- single copper adatom at the B-type step edge, with its triangular microfacet, on palladium (111): transition-state theory on PBEsol (remark: the same calculation in r2SCAN+rVV10 missed its lab check on barriers; the program warned about an electronic state; the prefactor is assumed, and may be tenfold off) Γ_ex per path for step descent at 25 °C 2.6e+06 s⁻¹, Γ_ex per path for step descent at 100 °C 4e+07 s⁻¹, Γ_ex per path for step descent at 250 °C 9.1e+08 s⁻¹, Γ_ex per path for step descent at 400 °C 5.2e+09 s⁻¹